Calculations on the band of the antisymmetric C-H stretch of CH3 bonded to O (2 modes per cell) at the reacting site after the step O-H* + Hf(MeCp)2Me(OMe) → O-Hf(MeCp)2(OMe)* + CH4 on hydroxylated (101) face of α-cristobalite SiO2 with 4.9 OH nm⁻² present as single silanols (1.6 nm² cell) with r2SCAN+rVV10 (remark: such values missed their lab check in r2SCAN+rVV10; the product may have lower forms) yield a lowest harmonic frequency in the band of 3049 cm-1 and a highest harmonic frequency in the band of 3067 cm-1.